Q: What does PBEsol give for the Sb_Al defect in titanium aluminum carbide 312 MAX phase (sublattice concentration 1/8)?
A: The density of states within about 0.4 eV of the Fermi level is 0.308 states/eV per atom.

Q: What does HISS give for the W_Mo defect in Ta6NbMo in Cmmm (sublattice concentration 1/4)?
A: The density of states within about 0.4 eV of the Fermi level is 0.926 states/eV per atom.

Q: What does r2SCAN give for ScZr2Zn3 in P4/mmm?
A: The density of states within about 0.4 eV of the Fermi level is 0.690 states/eV per atom.

Q: What does r2SCAN give for the Ta_Nb defect in 1T-niobium disulfide (sublattice concentration 1/9)?
A: The density of states within about 0.4 eV of the Fermi level is 0.489 states/eV per atom.

Task: estimate the LDA result for Sn substituting for Ga (site 4 of 4) in Ga7Al3 in P-1 (1 in 28) (remark: doubtful: the cells may differ in a second way, such as a distortion that only some of them made, so their differences needn't come from the stated change).
Answer: density of states within about 0.4 eV of the Fermi level 0.362 states/eV per atom

Q: What does r2SCAN give for the O_i^0 defect in LiSr4Fe3O12 in Im-3m (40 atoms/cell)?
A: The density of states within about 0.4 eV of the Fermi level is 0.194 states/eV per atom, the spin polarisation near the Fermi level is -0.44 % and the largest spin moment on one atom is 2.883 μB.

Task: estimate the vdW-DF-C09 result for the V_Rh^0 defect (site 5 of 5) in CrFeRh14 in P4/mmm (32 atoms/cell).
Answer: density of states within about 0.4 eV of the Fermi level 1.338 states/eV per atom, spin polarisation near the Fermi level 6.93 %, net spin moment of the cell 8.12 μB and largest spin moment on one atom 2.929 μB

Task: estimate the r2SCAN result for the Mn_Fe defect (next to 4 Co, 4 Fe and 4 Pd) in Fe5Co2Pd2Ni in P4/mmm (20% Mn doping).
Answer: density of states within about 0.4 eV of the Fermi level 0.577 states/eV per atom, spin polarisation near the Fermi level -54.10 % and largest spin moment on one atom 3.746 μB

Task: estimate the SG4 result for the Se_P defect in SrAu2P in I-4m2 (sublattice concentration 1/9).
Answer: density of states within about 0.4 eV of the Fermi level 0.378 states/eV per atom

Task: estimate the r2SCAN result for a neutral Mo vacancy in Ta3MoC2 in P3m1 (24-atom cell).
Answer: density of states within about 0.4 eV of the Fermi level 0.360 states/eV per atom

Task: estimate the optPBE-vdW result for Ca3Pt2Ga9 in C2/m.
Answer: density of states within about 0.4 eV of the Fermi level 0.331 states/eV per atom

Q: What does PBEsol give for the Cl_Se defect in La6As3TeSe2 in P-1 (sublattice concentration 1/6)?
A: The density of states within about 0.4 eV of the Fermi level is 0.444 states/eV per atom.

Task: estimate the PBEsol result for WCo3Ni4 in I4/mmm.
Answer: density of states within about 0.4 eV of the Fermi level 1.130 states/eV per atom, spin polarisation near the Fermi level -34.56 % and largest spin moment on one atom 1.718 μB

Q: What does OFR2 give for Cd substituting for Mg in MgLa2Pd3As4 in P-4m2 (1 in 4)?
A: The density of states within about 0.4 eV of the Fermi level is 0.349 states/eV per atom.

Task: estimate the r2SCAN result for MoVS3Se in Pmm2.
Answer: density of states within about 0.4 eV of the Fermi level 0.499 states/eV per atom

Task: estimate the optPBE-vdW result for the V_Ga^0 defect (9-fold site) in SrPt6Ga4 in P-6m2 (33 atoms/cell).
Answer: density of states within about 0.4 eV of the Fermi level 0.302 states/eV per atom